Computed values

Calculations on an O vacancy–H complex in the interface region of Al$_2$O$_3$ on the As-terminated (001) surface of In$_{0.5}$Ga$_{0.5}$As (1.8 Å into amorphous Al$_2$O$_3$ from interface 1, the upper As-terminated In$_{0.5}$Ga$_{0.5}$As(001) face against Al$_2$O$_3$) with HSE06 (remark: one site in one model; not checked against measurements) yield a H binding energy (positive if bound) relative to interstitial H 5.0 Å into amorphous Al$_2$O$_3$, Fermi level at the VBM of In$_{0.5}$Ga$_{0.5}$As of 1.29 eV, a H passivation (binding) energy vs. interstitial H at 5.0 Å depth in amorphous Al$_2$O$_3$, E$_F$ − E$_V$ = E$_g$/2 in In$_{0.5}$Ga$_{0.5}$As, positive if bound of 0.77 eV and a H passivation (binding) energy vs. interstitial H at 5.0 Å depth in amorphous Al$_2$O$_3$, E$_C$ − E$_F$ = 0 in In$_{0.5}$Ga$_{0.5}$As, positive if bound of 0.25 eV.